Simulation summary

[DFT (r2SCAN)] Co2Zr3Mg (P4/mmm): DOS at EF = 0.55 per eV per atom